First-principles data

crystal & case & theory & remark & result \\
\hline
interstitial O near the a-HfO$_{2}$/a-Al$_{2}$O$_{3}$ interface & within amorphous Al$_{2}$O$_{3}$, 5.1 Å off interface 2, attached to 2 O in charge state q = +2, to 3 Al in charge state q = -2 & TASK & one site in one model; a metastable level in HSE06; the defect moves or rebonds away from this site; the same calculation in HSE06 missed its lab check & (0/-1) charge transition level above the a-HfO$_{2}$ VBM 1.16 eV \\
oxygen-vacancy–hydrogen complex near the interface of an amorphous HfO$_{2}$ film on amorphous SiO$_{2}$ & distance from interface 1 into the amorphous SiO$_{2}$: 5.5 Å & TASK & one site in one model; a metastable level in HSE06; the passivant doesn't stay bonded at the defect; the same calculation in HSE06 missed its lab check & (+3/+2) charge transition level above the a-HfO$_{2}$ VBM 1.81 eV \\